Simulation summary

When interstitial Cr in B-Ta2O5 [C2/c] is calculated with r2SCAN with HSE06 band edges (remark: further charges may be stable), the unpaired electron number in the q = 0 state is 0.00.
When the (010) olivine-type sodium tetrachlorozincate surface (a half-occupied layer of Na termination above Cl) is calculated with DFT (r2SCAN), the position of filled surface states above the valence band edge is 0.33 eV and the isotropic surface stress f (tensile positive) is 0.2 N/m.